PdMn2Hf3 [No. 123] by HSE06 hybrid DFT → calculated band gap 0.00 eV
YSc2AlN4 [R-3m], +1.6% biaxial strain in the (10-10) plane by WC → calculated band gap 0.19 eV
W2O2I5Br3 [No. 1] by vdW-DF2 (remark: doubtful: the gap is so narrow that the bands may be crossed or inverted) → calculated band gap 0.09 eV
TiNbMoP3 [R3] by WC → calculated band gap 0.00 eV
Hg4SeTe3 [No. 156] by revPBE0 → calculated band gap 0.49 eV
BiSO3F [No. 11] by r2SCANh → calculated band gap 4.38 eV
Pb4ZnS2Te3 [No. 160] by HSE06 hybrid DFT → calculated band gap 0.80 eV
C15 Co2Zr [No. 227] by MS2 → calculated band gap 0.00 eV